formula	case	method	remark	¹⁷O C_Q [MHz]	electric-field-gradient (EFG) asymmetry η
amorphous InGaZnO4 with a low mass density of 4.75 g cm⁻³	O atom (bonded to 2 In and 1 Zn at 1.90 to 2.09 Å), no defects, quench #7	r²SCAN	such values missed their lab check; a learned potential made the glass	4.85	0.04